Calculated properties

- Na6NBi (P-6m2): DFT-PBE V/N 25 Å³/atom
- GeSi6C7 (I-4m2), (100) biaxial strain, ε = -3%: DFT-PBE calculated smallest direct gap 1.013 eV